DFT results

DFT (PBEsol) run on (001)-oriented R-MnO₂ surface, 9.2 Å film (remark: not the ground state) finished: total magnetic moment per atom = 1.00 μB per atom